DFT results

According to HSE06 hybrid DFT, KMnSbI$_6$ (space group No. 149) has a calculated VBM–CBM gap of 3.13 eV.

According to r2SCAN meta-GGA, Y$_4$AsSe$_3$ (space group No. 221) has a length of lattice vector a of 5.772 Å.